Calculated properties

WC gives Ta substituting for W in WAlO4 (Cmmm) (1 in 4) (remark: doubtful: the cell's symmetry or starting geometry may have kept it from a lower structure) a density of states within about 0.4 eV of the Fermi energy of 0.220 states/eV per atom.